DFT results

Ba2TaIrO6 [No. 123] by r²SCAN => E_form -2.62 eV per atom
GaAlAs2 [No. 156], ordered P3m1 structure with 17% unlike-atom pairs by MACE-MPA-0 (machine-learned potential) => E_form -0.42 eV per atom